PBE0-D3(BJ)//ωB97X-D3(BJ) predicts that gaseous ZrCp(NMe2)3 (name: (cyclopentadienyl)tris(dimethylamido)zirconium) (remark: not checked against measurements; the ion is at best metastable) has an EA_ad of -0.15 eV and a VDE of the anion of 0.39 eV.

B2GP-PLYP-D3(BJ)//ωB97X-D3(BJ) gives the gas-phase dissociation AlFI → AlI + F (remark: not checked against measurements) a bond cleavage energy at 0 K of 4.70 eV.

r2SCAN on r2SCAN+rVV10 geometries predicts that a Br atom (bonded to Br) of intact adsorbed Br2 on Ir(111)-(2×2) with 0.25 ML of O in fcc sites (adsorbate coverage of 0.98 per nm²) (remark: at best metastable, as a reacted form is lower) has a ground-state Bader charge of Br of -0.17 e, a Bader charge of Br with the core hole (hole charge included) of 0.08 e and an increase in the adsorbate's Bader electron population with the core hole (an overestimate of the charge transfer) of 0.93.

r2SCAN on r2SCAN+rVV10 geometries predicts that an N atom (in C8H21HfN2; bonded to 2 C and Hf; one of 2 alike) of the adsorbed product of the step O-Hf(NEt2)3* → O-HfH(NEt2)2* + EtN=CHMe (earlier: Hf(NEt2)4 binds at O-H and loses NEt2 as HNEt2) on (101) surface of α-cristobalite SiO2 with a single-silanol density of 4.9 nm⁻² (adsorbate coverage of 0.61 per nm²) (remark: the product may have lower forms) has a ground-state Bader charge of N of -1.27 e, a Bader charge of N with the core hole (hole charge included) of -1.20 e, an increase in the adsorbate's Bader electron population with the core hole (an overestimate of the charge transfer) of 0.12 and an initial-state N 1s CLS range over like atoms (max − min) of 0.11 eV.